First-principles data

MVS predicts that the (1 0 0) surface plane of tetragonal AlB2P2As [I-4m2] (3.4 Å thin film) has a CBM depth below vacuum of 3.70 eV.